First-principles data

KAlSn5 (space group P3121); DFT-HSE06; calculated Eg^dir 1.02 eV
LiMo2N3 (space group P6_3/mmc); DFT-r2SCAN; shear modulus 115 GPa; tensile modulus 295 GPa
Cr3N2 (space group I4/mmm); DFT-r2SCAN; magnetic moment per atom 0.41 Bohr magnetons per atom
Sr2Br3F13 (space group P-1), (-111)-oriented surface; DFT-r2SCAN; specific surface energy 0.15 J m⁻²
MgScZr2N4 (space group I-4m2); DFT-r2SCAN; ρλ product 17.5 10⁻¹⁶ Ω m²; minimum ρλ over the transport axes 16.1 10⁻¹⁶ Ω m²; (ρλ)_max (worst axis) 21.0 10⁻¹⁶ Ω m²; spin polarization of the current (negative for minority spin) 0.00 %
CdSb2 (space group I4122), temperature: 300, bands: hse06, doping: 19; Boltzmann transport at a constant relaxation time (r2SCAN's bands fitted to HSE06's, with spin-orbit coupling); p-type Seebeck coefficient S (10¹⁹ cm⁻³, 300 K, CRTA) 255 uV/K; hole conductivity effective mass at 300 K and a carrier concentration of 10¹⁹ cm⁻³ 0.32 m_0; Fermi surface complexity factor at a hole concentration of 10¹⁹ cm⁻³ and 300 K 3.2; p-type PF_max (300 K, τ = 10 fs) 24.5 μW/(cm K²); (S²σ)_max for hole doping along the highest-PF axis (CRTA, τ = 10 fs, T = 300 K) 29.1 μW/(cm K²); thermoelectric power factor (PF) anisotropy ratio, best/worst axis, with hole doping optimised for the best axis (T = 300 K) 1.8
Ca2AgO3 (space group P-1), gap: HSE06, wavelength: 589, thickness: 30; r2SCAN with independent particles and HSE06's gap; polarization-dependent absorption edge shift 1.06 eV; linear absorption coefficient at a wavelength of 589 nm 53.99 per μm; photovoltaic efficiency limit for an absorber thickness of 30 nm 15.8 %; high-frequency dielectric constant ε∞ in the independent-particle approximation 5.78
ZnCo2O4 (space group Fd-3m), temperature: 300; DFT-HSE06; κL,c (300 K, BTE, HSE06) 65.30 W/m·K
Ru3AlB2 (space group Pmm2); DFT-r2SCAN; shear modulus 154 GPa; tensile modulus 389 GPa
RaCu2O4 (space group Fmmm); r2SCAN+U; compression modulus 63 GPa
NaScTi2O6 (space group R-3); PBE0; magnetic moment per atom 0.00 Bohr magnetons per atom
Rb2UWSb2O12 (space group P2); DFT-r2SCAN; formation energy from the elements -2.15 eV/atom